DFT results

Compound	Symmetry	Method	Remark	ΔEf [eV per atom]
IrCoNi2Al4	I4mm, tetragonal	BEEF-vdW	doubtful: it includes the strain energy of another functional's geometry	-0.69